Simulation summary

According to r2SCAN+rVV10, the tetragonal polymorph of ZrO2 (P42/nmc) with 6.25% of its cation sites taken by Zn and 6.25% by W (stress-free, Zr28Zn2W2O64 SQS supercell, one configuration) (remark: the tetragonal cell is distorted, and is tetragonal only on average) has a mean Born effective charge of Zn of 2.48 e, a mean Born effective charge of Zr of 5.42 e, a mean Born effective charge of W of 6.83 e and a mean Born effective charge of O of -2.66 e.